| Compound | Space group | System | Functional | Average volume per atom [A^3/atom] |
|---|---|---|---|---|
| orthorhombic Mo4Co3Ir | Pmm2, No. 25 | at 6 GPa | DFT (PBEsol) | 12.8 |
| WC-type MoC | - | uniaxially strained by +2% along [1-100] | DFT (PBEsol) | 10.3 |